Computed values

Crystal; Space group; Method; Volume [Å³/atom]
Ni4GeSi3; Pm; DFT (PBEsol); 12.1